r²SCAN gives FeTi$_6$Te$_2$ (P-62m) a N_3d(E$_F$) of Ti in states/(eV·Ti atom) of 0.93, a N_3d(E$_F$) of Fe in states/(eV·Fe atom) of 0.59, a N_5s(E$_F$) of Te in states/(eV·Te atom) of 0.006 and a N_5p(E$_F$) of Te in states/(eV·Te atom) of 0.035.
r²SCAN predicts that Zr5NiAs3 (P63/mcm) has a N_4d(E$_F$) of Zr in states/(eV·Zr atom) of 0.89, a N_3d(E$_F$) of Ni in states/(eV·Ni atom) of 0.72, a N_4s(E$_F$) of As in states/(eV·As atom) of 0.012 and a N_4p(E$_F$) of As in states/(eV·As atom) of 0.097.
r²SCAN gives CrW$_2$V (P4/mmm) a N_3d(E$_F$) of V in states/(eV·V atom) of 0.40, a N_5d(E$_F$) of W in states/(eV·W atom) of 0.21 and a N_3d(E$_F$) of Cr in states/(eV·Cr atom) of 0.43.
r²SCAN predicts that Ti2TaAl3 (Cmmm) has a N_3d(E$_F$) of Ti in states/(eV·Ti atom) of 1.06, a N_5d(E$_F$) of Ta in states/(eV·Ta atom) of 0.63 and a N_3p(E$_F$) of Al in states/(eV·Al atom) of 0.16.
r²SCAN predicts that InAu$_5$La (P4/nmm) has a N_5d(E$_F$) of La in states/(eV·La atom) of 0.91, a N_4f(E$_F$) of La in states/(eV·La atom) of 0.13, a N_5d(E$_F$) of Au in states/(eV·Au atom) of 0.079, a N_5s(E$_F$) of In in states/(eV·In atom) of 0.13 and a N_5p(E$_F$) of In in states/(eV·In atom) of 0.44.
r²SCAN gives GaNi$_4$Ca$_2$As$_3$ (P-4m2) a N_3d(E$_F$) of Ca in states/(eV·Ca atom) of 0.34, a N_3d(E$_F$) of Ni in states/(eV·Ni atom) of 0.77, a N_4s(E$_F$) of Ga in states/(eV·Ga atom) of 0.073, a N_4p(E$_F$) of Ga in states/(eV·Ga atom) of 0.36, a N_4s(E$_F$) of As in states/(eV·As atom) of 0.041 and a N_4p(E$_F$) of As in states/(eV·As atom) of 0.44.
r²SCAN gives antiperovskite PbSc$_3$B a N_3d(E$_F$) of Sc in states/(eV·Sc atom) of 0.29, a N_6s(E$_F$) of Pb in states/(eV·Pb atom) of 0.001, a N_6p(E$_F$) of Pb in states/(eV·Pb atom) of 0.019 and a N_2p(E$_F$) of B in states/(eV·B atom) of 0.17.
r²SCAN gives Zr6RuPd (I4/mmm) a N_4d(E$_F$) of Zr in states/(eV·Zr atom) of 0.98, a N_4d(E$_F$) of Ru in states/(eV·Ru atom) of 0.58 and a N_4d(E$_F$) of Pd in states/(eV·Pd atom) of 0.38.
r²SCAN gives Ti$_4$GeN$_2$S (P-6m2) a N_3d(E$_F$) of Ti in states/(eV·Ti atom) of 0.96, a N_4s(E$_F$) of Ge in states/(eV·Ge atom) of 0.020, a N_4p(E$_F$) of Ge in states/(eV·Ge atom) of 0.28, a N_2p(E$_F$) of N in states/(eV·N atom) of 0.059 and a N_3p(E$_F$) of S in states/(eV·S atom) of 0.084.
r²SCAN gives NiSiAsP$_2$ (Cm) a N_3d(E$_F$) of Ni in states/(eV·Ni atom) of 0.54, a N_3p(E$_F$) of Si in states/(eV·Si atom) of 0.12, a N_4s(E$_F$) of As in states/(eV·As atom) of 0.058, a N_4p(E$_F$) of As in states/(eV·As atom) of 0.093 and a N_3p(E$_F$) of P in states/(eV·P atom) of 0.22.
r²SCAN predicts that Ga$_8$Ni$_6$Si (R-3) has a N_3d(E$_F$) of Ni in states/(eV·Ni atom) of 0.28, a N_4s(E$_F$) of Ga in states/(eV·Ga atom) of 0.027, a N_4p(E$_F$) of Ga in states/(eV·Ga atom) of 0.14 and a N_3p(E$_F$) of Si in states/(eV·Si atom) of 0.20.
r²SCAN predicts that CaNi9Si3 (C2/m) has a N_3d(E$_F$) of Ca in states/(eV·Ca atom) of 0.12, a N_3d(E$_F$) of Ni in states/(eV·Ni atom) of 0.59 and a N_3p(E$_F$) of Si in states/(eV·Si atom) of 0.26.
r²SCAN predicts that Zr$_7$N$_8$ (P-1) has a N_4d(E$_F$) of Zr in states/(eV·Zr atom) of 0.38 and a N_2p(E$_F$) of N in states/(eV·N atom) of 0.084.
r²SCAN gives Bi$_2$In$_9$Ba$_3$ (Immm) a N_5d(E$_F$) of Ba in states/(eV·Ba atom) of 0.37, a N_5s(E$_F$) of In in states/(eV·In atom) of 0.081, a N_5p(E$_F$) of In in states/(eV·In atom) of 0.33, a N_6s(E$_F$) of Bi in states/(eV·Bi atom) of 0.060 and a N_6p(E$_F$) of Bi in states/(eV·Bi atom) of 0.46.
r²SCAN gives SnNi$_9$Sc$_2$ (P4/mmm) a N_3d(E$_F$) of Sc in states/(eV·Sc atom) of 0.14, a N_3d(E$_F$) of Ni in states/(eV·Ni atom) of 0.85, a N_5s(E$_F$) of Sn in states/(eV·Sn atom) of 0.028 and a N_5p(E$_F$) of Sn in states/(eV·Sn atom) of 0.12.
r²SCAN gives CrGe$_2$ (Pnma) a N_3d(E$_F$) of Cr in states/(eV·Cr atom) of 0.57, a N_4s(E$_F$) of Ge in states/(eV·Ge atom) of 0.029 and a N_4p(E$_F$) of Ge in states/(eV·Ge atom) of 0.15.
r2SCAN+rVV10 gives Bi$_2$Sn$_3$In$_4$ (C2/m) a N_5s(E$_F$) of In in states/(eV·In atom) of 0.12, a N_5p(E$_F$) of In in states/(eV·In atom) of 0.31, a N_5s(E$_F$) of Sn in states/(eV·Sn atom) of 0.083, a N_5p(E$_F$) of Sn in states/(eV·Sn atom) of 0.39, a N_6s(E$_F$) of Bi in states/(eV·Bi atom) of 0.047 and a N_6p(E$_F$) of Bi in states/(eV·Bi atom) of 0.50.
r²SCAN gives Sc4MgCu (P4/mmm) a N_3d(E$_F$) of Sc in states/(eV·Sc atom) of 0.80 and a N_3d(E$_F$) of Cu in states/(eV·Cu atom) of 0.10.
r²SCAN predicts that IrRhLa$_6$ (P-31c) has a N_5d(E$_F$) of La in states/(eV·La atom) of 1.20, a N_4f(E$_F$) of La in states/(eV·La atom) of 0.13, a N_4d(E$_F$) of Rh in states/(eV·Rh atom) of 0.22 and a N_5d(E$_F$) of Ir in states/(eV·Ir atom) of 0.18.
r2SCAN+U predicts that La2NiRhO6 (C2/m) has a N_5d(E$_F$) of La in states/(eV·La atom) of 0.017, a N_4f(E$_F$) of La in states/(eV·La atom) of 0.004, a N_3d(E$_F$) of Ni in states/(eV·Ni atom) of 0.027, a N_4d(E$_F$) of Rh in states/(eV·Rh atom) of 0.43 and a N_2p(E$_F$) of O in states/(eV·O atom) of 0.045.
r²SCAN gives Au$_2$RhLa (I4/mmm) a N_5d(E$_F$) of La in states/(eV·La atom) of 0.26, a N_4f(E$_F$) of La in states/(eV·La atom) of 0.024, a N_4d(E$_F$) of Rh in states/(eV·Rh atom) of 0.13 and a N_5d(E$_F$) of Au in states/(eV·Au atom) of 0.019.
r²SCAN gives Zn$_4$Ag$_3$ (I4/mmm) a N_4d(E$_F$) of Ag in states/(eV·Ag atom) of 0.036 and a N_3d(E$_F$) of Zn in states/(eV·Zn atom) of 0.005.
r²SCAN predicts that Sn$_2$Mg$_8$Si (C2/m) has a N_5s(E$_F$) of Sn in states/(eV·Sn atom) of 0.040, a N_5p(E$_F$) of Sn in states/(eV·Sn atom) of 0.30 and a N_3p(E$_F$) of Si in states/(eV·Si atom) of 0.22.
r²SCAN gives Ga$_2$ZnNiY (I-4m2) a N_4d(E$_F$) of Y in states/(eV·Y atom) of 0.93, a N_3d(E$_F$) of Ni in states/(eV·Ni atom) of 0.82, a N_3d(E$_F$) of Zn in states/(eV·Zn atom) of 0.021, a N_4s(E$_F$) of Ga in states/(eV·Ga atom) of 0.045 and a N_4p(E$_F$) of Ga in states/(eV·Ga atom) of 0.40.
r²SCAN predicts that SrCaRh4 (F-43m) has a N_4d(E$_F$) of Sr in states/(eV·Sr atom) of 0.17, a N_3d(E$_F$) of Ca in states/(eV·Ca atom) of 0.12 and a N_4d(E$_F$) of Rh in states/(eV·Rh atom) of 1.64.
r²SCAN predicts that MnP-type palladium monosilicide has a N_4d(E$_F$) of Pd in states/(eV·Pd atom) of 0.16 and a N_3p(E$_F$) of Si in states/(eV·Si atom) of 0.24.
r²SCAN predicts that In$_6$CuRh$_5$ (P2/m) has a N_4d(E$_F$) of Rh in states/(eV·Rh atom) of 0.57, a N_3d(E$_F$) of Cu in states/(eV·Cu atom) of 0.099, a N_5s(E$_F$) of In in states/(eV·In atom) of 0.028 and a N_5p(E$_F$) of In in states/(eV·In atom) of 0.22.
r²SCAN predicts that Ir$_6$ScSi$_4$ (P-6m2) has a N_3d(E$_F$) of Sc in states/(eV·Sc atom) of 0.23, a N_5d(E$_F$) of Ir in states/(eV·Ir atom) of 0.35 and a N_3p(E$_F$) of Si in states/(eV·Si atom) of 0.092.
r²SCAN gives Al$_3$Zn$_2$Ba$_2$ (C2/m) a N_5d(E$_F$) of Ba in states/(eV·Ba atom) of 0.86, a N_3d(E$_F$) of Zn in states/(eV·Zn atom) of 0.010 and a N_3p(E$_F$) of Al in states/(eV·Al atom) of 0.51.
r²SCAN predicts that Ga$_7$Au$_4$La$_3$ (C2/m) has a N_5d(E$_F$) of La in states/(eV·La atom) of 0.57, a N_4f(E$_F$) of La in states/(eV·La atom) of 0.086, a N_5d(E$_F$) of Au in states/(eV·Au atom) of 0.080, a N_4s(E$_F$) of Ga in states/(eV·Ga atom) of 0.050 and a N_4p(E$_F$) of Ga in states/(eV·Ga atom) of 0.29.
r²SCAN gives Y4RuGe8 (Pmm2) a N_4d(E$_F$) of Y in states/(eV·Y atom) of 0.50, a N_4d(E$_F$) of Ru in states/(eV·Ru atom) of 1.29, a N_4s(E$_F$) of Ge in states/(eV·Ge atom) of 0.024 and a N_4p(E$_F$) of Ge in states/(eV·Ge atom) of 0.34.
r²SCAN predicts that Y2Pt4InSi3 (P-4m2) has a N_4d(E$_F$) of Y in states/(eV·Y atom) of 0.68, a N_5d(E$_F$) of Pt in states/(eV·Pt atom) of 0.37, a N_5s(E$_F$) of In in states/(eV·In atom) of 0.041, a N_5p(E$_F$) of In in states/(eV·In atom) of 0.30 and a N_3p(E$_F$) of Si in states/(eV·Si atom) of 0.37.